Simulation summary

| Crystal | Symmetry | Functional | Result |
|---|---|---|---|
| Cs2LiNbO4 | Cmc21 | r²SCAN | bulk modulus 32 GPa |
| orthorhombic Na₂BaSi₄ (101) | Ima2, orthorhombic | r²SCAN | surface energy 0.44 J/m2 |